crystal & symmetry & case & functional & density of states N(E) averaged over approximately E$_{F}$ ± 0.2 eV [states/eV per atom] & average electron speed at the Fermi level [10⁵ m/s] \\
\hline
cubic AlPtRhRu & F$\bar{4}$3m, #216 & in the unit cell of RuCoPtAl & DFT-LDA & 1.327 & 2.315 \\